Simulation summary

- BaSr2Mg [C2/m], neutral C_i center, 32-atom cell, μi = μi(pure element): PET-OMat-S (machine-learned potential) E_f 1.32 eV
- δ-Sb2Te, Ti_Sb center (site 2 of 3), site fraction 1/24: r²SCAN+D3(BJ) density of states N(E) averaged over approximately EF ± 0.4 eV 0.213 states/eV per atom, spin polarization around the Fermi energy 40.56 %, net magnetic moment of the simulation cell (spin only) 1.276 μ_B, largest local magnetic moment (spin contribution) 1.070 μ_B
- Ag3Zn4Al2 [C2/m], Pt_Ag center (next to 2 Ag, 4 Al and 6 Zn), site fraction 1/12: r2SCAN (remark: doubtful) substitution energy -1.90 eV
- Si4CGe3 [I-42m], (100) surface, 5.2 Å film: r²SCAN+SOC (remark: doubtful: it includes the strain energy of another functional's geometry) specific surface energy 1.38 J/m^2
- Si4C [C2], neutral Si vacancy (site 2 of 5), 40-atom cell, Si-rich: rMS-RPBEl (remark: doubtful: it includes the strain energy of another functional's geometry) E_f 3.14 eV
- HfSbTe [C2/m], neutral V_Hf center, 30-atom supercell: PBEsol density of states N(E) averaged over approximately EF ± 0.4 eV 0.340 states/eV per atom
- MgPt2Zn2Ga2 [R-3m], neutral Mg-on-Ga antisite, 28-atom cell, from the pure elements: PBEsol E_f -0.10 eV
- Rh4Zn3Sb [I4/mmm], (100) surface, 8.6 Å film: HSE06 E_vac − EF 4.59 eV